DFT (r2SCAN) run on VMn2CoIr2Ga2 (P-4m2) finished: states at Fermi level with spin-orbit coupling = 0.45 per eV per atom
DFT (r2SCAN) run on LuOs3B2 (P6/mmm) finished: states at Fermi level with spin-orbit coupling = 0.48 per eV per atom, cohesive energy with spin-orbit coupling = 7.02 eV/atom
r²SCAN+rVV10 run on La2InSb (Cmcm) finished: states at Fermi level with spin-orbit coupling = 0.45 per eV per atom
DFT (r2SCAN) run on Ti6CuSn2 (P-62m) finished: states at Fermi level with spin-orbit coupling = 0.62 per eV per atom
DFT (r2SCAN) run on PtInGe (R-3m) finished: states at Fermi level with spin-orbit coupling = 0.32 per eV per atom
DFT (r2SCAN) run on Ni2IrGa3 (P4/mmm) finished: states at Fermi level with spin-orbit coupling = 0.35 per eV per atom
DFT (r2SCAN) run on AgAu6Al2 (Amm2) finished: states at Fermi level with spin-orbit coupling = 0.23 per eV per atom
DFT (r2SCAN) run on Y2RhIrGa2 (Pmc21) finished: states at Fermi level with spin-orbit coupling = 0.65 per eV per atom
DFT (r2SCAN) run on Cu2Au3Zn4 (C2/m) finished: states at Fermi level with spin-orbit coupling = 0.28 per eV per atom
DFT (r2SCAN) run on SrAuZnSi2 (I-4m2) finished: states at Fermi level with spin-orbit coupling = 0.22 per eV per atom
DFT (r2SCAN) run on In6Ga2Sn (C2/m) finished: states at Fermi level with spin-orbit coupling = 0.45 per eV per atom
DFT (r2SCAN) run on Ca3Au2Zn9 (Immm) finished: states at Fermi level with spin-orbit coupling = 0.35 per eV per atom